Formula  Space group  Functional  Lead of parallel spins over the best other order [meV per magnetic atom]
Na₂CuMnCl₆  P2₁/c, no. 14  r²SCAN+rVV10  -7
UFeNiSi₂  P4/nmm, no. 129  DFT (r2SCAN)  -64
Na₂MnH₂O  Cc, no. 9  DFT (r2SCAN)  -234
Mg₄Ni₂SiO₈  I4/mmm, no. 139  r²SCAN+U  -117
K₃Cu₂Mn₂F₁₂  P2, no. 3  r²SCAN+U  32
Ca4Eu2Mg3  I4/mcm  DFT-PBE  4
RbCr₂AsTe₂  P-6m2, no. 187  r²SCAN+rVV10  -91
Li₂MnVF₆  R3, no. 146  r²SCAN+U  -44
FeF₄  Fdd2, no. 43  r²SCAN+U  -10
CuHgO2  I41/a  DFT (r2SCAN)  -34
K2NaNi3O6  C2/m  r²SCAN+U  -6
Na₆PdI₈  Fm-3m, no. 225  r²SCAN+rVV10  -19
TaVMn  Imma, no. 74  DFT (r2SCAN)  -14
CrFe2GaGe2  Cmmm  DFT (r2SCAN)  13
Co₂O(PO₄)  C2/c, no. 15  r²SCAN+rVV10  -139
CsCr₂F₆  Imma, no. 74  DFT (r2SCAN)  6.9